DFT results

[r2SCAN meta-GGA] hexagonal Ba3Te2O9 [P6_3/mmc]: n-type DOS effective mass = 0.49 m_0, conduction band effective density of states Nc at 300 K = 8.6e+18 cm^-3, gap to the next-higher conduction band = 0.45 eV, hole effective mass mh* = 3.0 m_0, density of states effective mass of holes = 2.9 m_0, hole effective density of states (Nv) at 300 K = 1.3e+20 cm^-3
[r2SCAN+rVV10] triclinic C2H18MgN2O12S2 [P-1]: hull distance = 41 meV/atom, cohesive energy of the solid = 4.02 eV per atom, density = 1.91 g cm⁻³
[r2SCAN meta-GGA] orthorhombic PdPt3Si2 [Pmc2_1]: palladium 4d density of states at the Fermi energy per eV per palladium atom = 0.10, platinum 5d density of states at the Fermi energy per eV per platinum atom = 0.10, silicon 3p density of states at the Fermi energy per eV per silicon atom = 0.18
[r2SCAN meta-GGA] hexagonal ordered Zr0.5Ti0.5B2 [P6/mmm]: real part of the dielectric constant at a wavelength of 633 nm = 1.0, imaginary part of the relative permittivity at 633 nm = 24
[r2SCAN meta-GGA] monoclinic Ta2NiP [P2_1/m]: elastic stiffness C44 = 170 GPa, elastic stiffness C55 = 130 GPa, elastic stiffness C66 = 139 GPa, elastic stiffness C15 = -11.5 GPa, elastic stiffness C25 = -7.8 GPa, elastic stiffness C35 = 33.6 GPa
[r2SCAN meta-GGA] hexagonal KZnP [P6_3/mmc]: n-type DOS effective mass = 0.49 m_0, conduction band effective density of states Nc at 300 K = 8.5e+18 cm^-3, gap to the next-higher conduction band = 0.74 eV, hole effective mass mh* = 0.45 m_0, density of states effective mass of holes = 1.3 m_0, hole effective density of states (Nv) at 300 K = 3.6e+19 cm^-3
[r2SCAN+rVV10] Rb2BaMgBr6 [P21/c]: shortest Mg–Br bond length = 2.67 Å, shortest Ba–Br bond length = 3.15 Å, shortest Rb–Br bond length = 3.40 Å
[r2SCAN meta-GGA] orthorhombic ZrFe4Ge2 [Pnnm]: calculated VBM–CBM gap = 0.00 eV
[r2SCAN meta-GGA] CrBe2 [P63/mmc]: n-type DOS effective mass = 6.9 m_0, conduction band effective density of states Nc at 300 K = 4.5e+20 cm^-3, CB1–CB2 separation within the CBM spin channel = 0.00 eV, hole effective mass mh* = 1.4 m_0, density of states effective mass of holes = 4.0 m_0, hole effective density of states (Nv) at 300 K = 2e+20 cm^-3
[r2SCAN meta-GGA] tetragonal Zr9S2 [I4_1/amd]: shear modulus μ = 54.2 GPa, Young's modulus (Y) = 140 GPa, lateral contraction ratio ν = 0.29, density = 6.35 g cm⁻³, modulus of hydrostatic compression = 111 GPa, Ranganathan–Ostoja-Starzewski anisotropy index = 0.06
[r2SCAN meta-GGA] tetragonal TbRhIn5 [P4/mmm]: shortest Rh–In bond length = 2.74 Å, nearest-neighbour spacing d(In–In) = 2.95 Å, shortest Tb–In bond length = 3.22 Å
[r2SCAN+rVV10] rhombohedral scandium trichloride [R-3]: shear modulus μ = 9.7 GPa, Young's modulus (Y) = 24.6 GPa, lateral contraction ratio ν = 0.26, density = 2.46 g cm⁻³, modulus of hydrostatic compression = 15.6 GPa, Ranganathan–Ostoja-Starzewski anisotropy index = 1.7; vs observed: density 2.39 g/cm³ (D0_5 type)
[r2SCAN meta-GGA] Y2MnS4 [Cmc21]: formation energy = -2.00 eV per atom
[r2SCAN+rVV10] monoclinic NaTlPb2Cl8 [P2/m]: electron effective mass m* = 1.80 m_0
[r2SCAN meta-GGA] rhombohedral BaCa2Mg2Sn2 [R-3m]: formation energy = -0.55 eV per atom
[r2SCAN meta-GGA] SrAg2As2 [I4/mmm]: formation energy = -0.53 eV per atom
[r2SCAN meta-GGA] tetragonal Mn2Fe5Al [I4/mmm]: resistivity–mean free path product along the worst axis = 37.9 ×10⁻¹⁶ Ω m², current spin polarisation P = 29 %
[r2SCAN meta-GGA] tetragonal NbNi4Al5 [P4/mmm]: imaginary part of the interband dielectric function at 3 eV = 12, imaginary part of the interband dielectric function at 5 eV = 9.8
[r2SCAN meta-GGA] tetragonal Ba2Ga5Ge3 [P-4m2]: barium 5d density of states at the Fermi energy per eV per barium atom = 0.20, gallium 4s density of states at the Fermi energy per eV per gallium atom = 0.057, gallium 4p density of states at the Fermi energy per eV per gallium atom = 0.19, germanium 4s density of states at the Fermi energy per eV per germanium atom = 0.046, germanium 4p density of states at the Fermi energy per eV per germanium atom = 0.20
[r2SCAN meta-GGA] orthorhombic Li2CdIrF8 [Cmmm]: formation energy = -2.36 eV per atom
[r2SCAN meta-GGA] Sc4Co2Rh [R-3m]: shear modulus μ = 45.8 GPa, Young's modulus (Y) = 117 GPa, lateral contraction ratio ν = 0.27, density = 5.41 g cm⁻³, modulus of hydrostatic compression = 85.3 GPa, Ranganathan–Ostoja-Starzewski anisotropy index = 1.3
[r2SCAN meta-GGA] cubic V6MnFe [Pm-3]: density of states at the Fermi energy = 0.78 per eV per atom
[r2SCAN meta-GGA] orthorhombic antimony sulfochloride [Pnma]: r²SCAN bandgap excluding SOC = 1.89 eV
[HSE06 hybrid DFT] triclinic CaCuHg2F8 [P-1]: highest Cu on-site moment magnitude within atom-centered spheres = 0.81 μB
[r2SCAN meta-GGA] tetragonal ScPd4Au3 [I4/mmm]: mean Bader effective charge QB of Sc = 1.69 e, mean Bader effective charge QB of Pd = -0.21 e, mean Bader effective charge QB of Au = -0.28 e
[r2SCAN+U] La2Mn3Sb3O14 [C2/m]: hull distance = 46 meV/atom, density = 6.14 g cm⁻³, formation energy with SOC = -2.309 eV per atom
[r2SCAN meta-GGA] cubic HfIrPdZn [F-43m]: average Bader volume of Hf = 12.1 Å³, average Bader volume of Ir = 21.7 Å³, average Bader volume of Pd = 17.5 Å³, average Bader volume of Zn = 11.7 Å³
[r2SCAN meta-GGA] tetragonal HfRh5P [P4/mmm]: wavelength at the reflectance minimum = 630 nm, reflectance at the local minimum of the reflection spectrum = 49 %
[r2SCAN meta-GGA] monoclinic dititanium trisulfide [P2_1/m]: intraband plasma frequency = 0.81 eV, RMS Fermi velocity = 1.44 ×10⁵ m/s, ρλ = 118 ×10⁻¹⁶ Ω m², minimum plasma frequency = 0.70 eV, maximum plasma frequency = 0.93 eV, resistivity scaling figure of merit ρλ for the best axis = 95.0 ×10⁻¹⁶ Ω m²
[r2SCAN meta-GGA] hexagonal VMnP [P-62m]: imaginary part of the interband dielectric function at 0.5 eV = 80, imaginary part of the interband dielectric function at 0.75 eV = 59, imaginary part of the interband dielectric function at 1 eV = 47, imaginary part of the interband dielectric function at 1.25 eV = 39, imaginary part of the interband dielectric function at 1.5 eV = 34, imaginary part of the interband dielectric function at 2 eV = 25
[r2SCAN+rVV10] monoclinic Ba6Se5 [C2/m]: elastic stiffness C44 = 25.6 GPa, elastic stiffness C55 = 25.9 GPa, elastic stiffness C66 = 19.0 GPa, elastic stiffness C15 = -9.1 GPa, elastic stiffness C25 = 9.1 GPa, elastic stiffness C35 = 0.1 GPa
[r2SCAN meta-GGA] HoAu2In [Fm-3m]: real part of the dielectric constant at a wavelength of 633 nm = -19, imaginary part of the relative permittivity at 633 nm = 11